DFT results

DFT-PBE predicts that CaCrC2 (space group P63/mmc) has a density of 4.05 g/cm³, an energy above competing phases of 60 meV/atom, a cohesive energy of 5.44 eV/atom and a states at Fermi level of 0.24 per eV per atom.
r²SCAN+rVV10 gives Cd2(BF4)As (space group I-42d) a density of 3.95 g/cm³ and a cohesive energy of 4.00 eV/atom.